Calculated properties

When Ti6Ni17Si7 (I4mm) is calculated with r2SCAN meta-GGA, the atomic volume is 11.6 Å³/atom.